Calculated properties

crystal  system  theory  remark  result
amorphous Al2O3 surface bearing 7.2 OH groups per nm²  reaction MoOCl4 → MoOCl3* + Cl*, 1.11 nm² supercell  HSE06-D3(BJ)//r²SCAN+rVV10  r2SCAN+rVV10 missed its lab check on barriers; includes a surface proton's move; one patch of a glass that a learned potential made; the saddle may be that of another motion; the slab has a lower form  activation barrier (from the adsorbed state) 1.36 eV
Ge(100)-(2×1), with one H on each dimer atom  reaction Ge-H* + BCl3 → Ge-BCl2* + HCl (ligand exchange on a hydrogen-ended surface), 1.28 nm² cell  HSE06-D3(BJ)//r²SCAN+rVV10  not checked against measurements  activation barrier (from the adsorbed state) 1.39 eV; transition-state energy (relative to the separated reactants) 0.97 eV; reverse barrier (from the adsorbed products) 0.83 eV; overall barrier (largest rise from any state to a later one, desorption included) 1.39 eV
Si(100) 2×1 with both atoms of every dimer bearing one H  etch step (*Si)SiF3 + H2O(g) → *SiH + SiF3(OH)(g) (H2O breaking the last Si-Si back bond; once the site has reacted with 2 HF), 1.18 nm² surface cell  rev-vdW-DF2//r²SCAN+rVV10  r2SCAN+rVV10 missed its lab check on barriers  activation barrier (from the adsorbed state) 1.49 eV; transition-state energy (relative to the separated reactants) 1.28 eV; reverse barrier (from the adsorbed products) 2.64 eV; overall barrier (largest rise from any state to a later one, desorption included) 1.49 eV
bare TiN(100) slab  reaction GaCl3 → GaCl2* + Cl*, 1.16 nm² supercell  optB88-vdW//r²SCAN+rVV10  r2SCAN+rVV10 missed its lab check on barriers; a higher saddle may lie on the way; other bonds change too; the adsorbed molecule has a nearly broken bond; the saddle may be that of another motion  activation barrier (from the adsorbed state) 0.50 eV
otherwise H-passivated 4H-SiC(11-20)  reaction SiH2Cl2(g) → SiHCl2* + H* (dissociative adsorption; SiHCl2 goes to the C atom and H to the Si atom) at two bonded surface atoms (bare Si and bare C), 1.07 nm² surface cell  HSE06-D3(BJ)//r²SCAN+rVV10  r2SCAN+rVV10 missed its lab check on barriers  activation barrier (from the adsorbed state) 0.07 eV; transition-state energy (relative to the separated reactants) -0.61 eV; reverse barrier 2.17 eV; overall barrier (largest rise from any state to a later one) 0.07 eV
amorphous SiO2 with 4.1 OH per nm²  reaction O-H* + AlMe3 → O-AlMe2* + CH4 (first ligand exchange), 1.45 nm² cell  rev-vdW-DF2//r²SCAN+rVV10  r2SCAN+rVV10 missed its lab check on barriers; one patch of a glass that a learned potential made  activation barrier (from the adsorbed state) 0.14 eV; transition-state energy (relative to the separated reactants) -0.84 eV; reverse barrier (from the adsorbed products) 1.59 eV
bare Cu(111) surface  reaction BuCN → C5H8N* + H* (by C-H scission; BuCN = pentanenitrile), 0.88 nm² supercell  RPBE//r²SCAN+rVV10  r2SCAN+rVV10 missed its lab check on barriers  activation barrier (from the adsorbed state) 1.55 eV; transition-state energy (relative to the separated reactants) 1.79 eV
amorphous HfO2 surface with an F coverage of 6.7 nm⁻²  ligand transfer F* + SOCl2 → Cl* + SOFCl, which hands Cl to a top Hf atom (originally bonded to 5 F and 1 O), 1.19 nm² surface cell  HSE06-D3(BJ)//r²SCAN+rVV10  r2SCAN+rVV10 missed its lab check on barriers; a higher saddle may lie on the way; a lower path may exist; one patch of a glass that a learned potential made; the barrier may be largely the molecule's release from another site; the surface is metastable, as it has a lower form  activation barrier (from the adsorbed state) 1.59 eV; transition-state energy (relative to the separated reactants) 0.51 eV; reverse barrier (from the adsorbed products) 0.57 eV; overall barrier (largest rise from any state to a later one, desorption included) 1.59 eV